CrBiO3 in Pm-3m, on the lattice of TiBiO3
functional: TASK
magnetization M: 0.60 μ_B/atom
observed: unstrained CrBiO3 (C2/c): saturation moment per atom = 0.01 μB (in a saturating field, approximate weak net moment of antiferromagnet, below 120 K)

Hf3NbC2N2 in R3m, No. 160
functional: SCAN+rVV10
remark: doubtful: it includes the strain energy of another functional's geometry
E_form: -1.45 eV per atom

Co4CuAg in P4/mmm
functional: optB88-vdW
DOS within ~0.2 eV of EF: 0.946 states/eV per atom
near-EF spin polarization: -64.47 %
largest single-site spin moment (m_max): 1.585 μ_B

Ga7P3As4 in R3m, No. 160
functional: BLYP
average electron effective mass: 0.06 m_e